[r2SCAN] Cd2GeSe4 in I-4: E_form = -0.57 eV atom⁻¹
[vdW-DF] SrSnS₂ in Cm: electron band mass = 0.22 mₑ